Within DFT-PBEsol, SrHfBi₂Sb₂ (space group Aem2) (+1.5% isotropic strain within the (100) plane) (remark: doubtful) is found to have an energy difference ΔE with respect to the unstrained lattice of 4.242 meV atom⁻¹. Within GFN1-xTB (tight binding), rock-salt AlAs (space group Fm-3m) (+3% biaxial strain in the (001) plane) is found to have an energy difference ΔE with respect to the unstrained lattice of 19.17 meV atom⁻¹ and a mean in-plane stress (negative in compression) of 5.395 GPa. AgAl (space group R-3m) (+1.6% uniaxial strain along [0001]) was studied in EAM (force field) (remark: doubtful: it relaxed to a cell whose proportions differ from the given one's by over 8%), where its energy difference ΔE with respect to the unstrained lattice equals 1.230 meV atom⁻¹ and its tension-positive uniaxial stress equals 1.426 GPa. Within DFT-PBEsol, Ag₃CuNi₂Sn₂ (space group Pm) (uniaxial strain ∥ [001]: +1%) is found to have an energy difference ΔE with respect to the unstrained lattice of 0.467 meV atom⁻¹ and a tension-positive uniaxial stress of 1.006 GPa. ZrTa₄C₅ (space group C2/m) (+0.8% isotropic strain within the (001) plane) was studied in PET-MAD-S 1.6 (machine-learned potential), where its energy difference ΔE with respect to the unstrained lattice equals 2.399 meV atom⁻¹ and its mean in-plane stress (negative in compression) equals 4.045 GPa. A two-dimensional crystal of hafnium disulfide (HfS₂) (εyy = +3%, other strain components zero, y in-plane and ⊥ shortest lattice vector) was studied in MACE-MPA-0 (machine-learned potential), where its energy difference ΔE with respect to the unstrained lattice equals 8.071 meV atom⁻¹ and its uniaxial stress (tension positive) equals 2.145 N/m. ordered Ge₀.₅Si₀.₅O₂ (space group C2) (-1% isotropic strain within the (001) plane) was studied in DFT (LDA), where its energy difference ΔE with respect to the unstrained lattice equals 0.631 meV atom⁻¹ and its mean in-plane stress (negative in compression) equals -0.759 GPa. Within SevenNet-l3i5 (machine-learned potential), PbCdF4 (space group P4/mmm) (+3% uniaxial strain along [110]) is found to have an energy difference ΔE with respect to the unstrained lattice of 4.152 meV atom⁻¹ and a tension-positive uniaxial stress of 2.856 GPa. WGeSi (space group Pm) (+1% isotropic strain within the (001) plane) was studied in PET-OMAD-S (machine-learned potential), where its energy difference ΔE with respect to the unstrained lattice equals 3.948 meV atom⁻¹ and its mean in-plane stress (negative in compression) equals 4.440 GPa. Within GFN1-xTB (tight binding), ordered Si₀.₅Ge₀.₂₅Sn₀.₂₅ (space group P4̄m2) (-0.5% isotropic strain within the (110) plane) is found to have an energy difference ΔE with respect to the unstrained lattice of 0.367 meV atom⁻¹ and a mean in-plane stress (negative in compression) of -0.484 GPa. BaPbTi₂O₆ (space group Amm2) (uniaxial strain ∥ [001]: +0.8%) was studied in DFT-PBEsol, where its energy difference ΔE with respect to the unstrained lattice equals 0.257 meV atom⁻¹ and its tension-positive uniaxial stress equals 1.123 GPa. ordered In₀.₅Ga₀.₅P (space group Pmn2₁) (-1.5% isotropic strain within the (001) plane) was studied in DFT-r2SCAN, where its energy difference ΔE with respect to the unstrained lattice equals 3.885 meV atom⁻¹ and its mean in-plane stress (negative in compression) equals -1.853 GPa.